Simulation summary

alpha-titanium [P6_3/mmc], Al–vacancy defect pair (AlTi–VTi), at the energy minimum of the migration path by PBEsol (remark: a rival form or path lies close; this method missed its lab check) => minimum principal component of the elastic dipole tensor (positive = expansive) -7.1 eV, median of the three elastic dipole tensor eigenvalues (positive when the crystal tends to expand) -6.1 eV, maximum eigenvalue of the elastic dipole tensor P_ij (positive = expansive) -5.5 eV
anatase titanium(IV) oxide, F–vacancy defect pair (FO–VTi), minimum-energy configuration at every charge state by DD-r2SCAN (remark: not checked against measurements) => lowest principal elastic dipole moment at charge -3 and E_F = E_v (positive sign: defect expands the lattice) -3.0 eV, intermediate principal value of the elastic dipole tensor (positive = expansive) for charge state -3, Fermi level at the VBM 12.2 eV, largest principal value of the elastic dipole tensor in charge state -3 with the Fermi level at the VBM (positive for lattice expansion) 13.1 eV